DFT results

| formula | symmetry | case | theory | rigid separation energy (at a rigid opening of 0.25 Å) [J/m²] | rigid separation energy (at a rigid opening of 0.45 Å) [J/m²] | rigid separation energy (at a rigid opening of 0.53 Å) [J/m²] | rigid separation energy (at a rigid opening of 0.65 Å) [J/m²] | rigid separation energy (at a rigid opening of 0.9 Å) [J/m²] | rigid separation energy (at a rigid opening of 1.4 Å) [J/m²] |
|---|---|---|---|---|---|---|---|---|---|
| Ru | P63/mmc | cleavage through a sheet of Cu on Ru sites in the (0001) plane, 15.79 Cu per nm² or 1 per primitive cell of the plane, neutral cell, cut between atomic planes 2.13 Å apart | DFT-r2SCAN | 0.304 | 0.785 | 0.994 | 1.307 | 1.908 | 2.790 |